Simulation summary

Pt₂LuSi (P6₃/mmc) was studied in PBEsol, where its density equals 14.42 g/cc and its electronic density of states at the Fermi level N(EF) equals 0.33 per eV per atom.
Tl₃MgCa₂ (P4/mmm) was studied in PBEsol, where its density equals 7.57 g/cc and its electronic density of states at the Fermi level N(EF) equals 0.49 per eV per atom.
Na₂GeS₂ (P2₁/m) was studied in r2SCAN, where its density equals 2.48 g/cc, its E_compound − E_competing phases equals 47 meV atom⁻¹ and its E_coh equals 3.37 eV atom⁻¹.
perovskite lanthanum tungsten nitride was studied in r2SCAN, where its density equals 9.34 g/cc, its E_compound − E_competing phases equals -93 meV atom⁻¹ and its E_coh equals 6.47 eV atom⁻¹.
ZrCuKS₃ (Cmcm) was studied in r2SCAN, where its density equals 3.71 g/cc and its E_coh equals 4.71 eV atom⁻¹.
Within r2SCAN, ThBi₂O₄Te (P4/mmm) is found to have a density of 9.55 g/cc, an E_compound − E_competing phases of 28 meV atom⁻¹, an E_coh of 5.16 eV atom⁻¹ and an electronic density of states at the Fermi level N(EF) of 0.00 per eV per atom.
In the lab, CuGaO2 (R-3m) shows a density of 6.034 g/cm³ (X-ray). delafossite copper gallium oxide (R3̄m) was studied in r2SCAN+rVV10, where its density equals 6.36 g/cc, its E_compound − E_competing phases equals -10 meV atom⁻¹ and its E_coh equals 4.77 eV atom⁻¹.
Within r2SCAN, Sn₃PF₃ (R3c) is found to have a density of 5.04 g/cc, an E_compound − E_competing phases of 207 meV atom⁻¹ and an E_coh of 3.60 eV atom⁻¹.
Within PBEsol, BiTlPt (F4̄3m) is found to have a density of 13.64 g/cc and an electronic density of states at the Fermi level N(EF) of 0.44 per eV per atom.
Within r2SCAN+rVV10, Si₂As₂O₇ (P321) is found to have a density of 3.02 g/cc and an E_coh of 5.42 eV atom⁻¹.
In the lab, TiTeSe (CdI2 type, P-3m1) shows a density of 5.79 g/cm³ (X-ray diffraction). TiTeSe (P2/m) was studied in r2SCAN, where its density equals 5.38 g/cc, its E_compound − E_competing phases equals 15 meV atom⁻¹, its E_coh equals 4.22 eV atom⁻¹ and its electronic density of states at the Fermi level N(EF) equals 0.28 per eV per atom.
Within r2SCAN+rVV10, HgPdF6 (R-3) is found to have a density of 6.54 g/cc, an E_compound − E_competing phases of -40 meV atom⁻¹ and an E_coh of 2.88 eV atom⁻¹.
Within r2SCAN+rVV10, RaTeI (C2/m) is found to have a density of 6.41 g/cc, an E_compound − E_competing phases of -16 meV atom⁻¹ and an E_coh of 3.61 eV atom⁻¹.
Within r2SCAN+rVV10, Y5I8 (C2/m) is found to have a density of 5.04 g/cc, an E_compound − E_competing phases of 56 meV atom⁻¹, an E_coh of 3.89 eV atom⁻¹ and an electronic density of states at the Fermi level N(EF) of 0.30 per eV per atom.
Within r2SCAN+rVV10, Na5LiBi2 (P4/mmm) is found to have a density of 4.28 g/cc and an E_coh of 2.01 eV atom⁻¹.
Within r2SCAN, silicon diphosphide (SiP₂) (P4̄2₁m) is found to have a density of 2.37 g/cc, an E_compound − E_competing phases of 26 meV atom⁻¹ and an E_coh of 3.94 eV atom⁻¹.